[r²SCAN] K2BaMo2O8 in R-3m: formation energy per atom = -2.51 eV per atom
[rVV10] Ta5Zn in P-62m: DOS within ~0.2 eV of EF = 1.320 states/eV per atom
[GGA-PBEsol] spinel nickel orthogermanate, (001)-plane biaxial strain: +1% (remark: without LO-TO splitting): highest Γ-point phonon frequency = 663 cm^-1
[HSE] Cs2CdZnF6 in Fm-3m: formation energy per atom = -2.60 eV per atom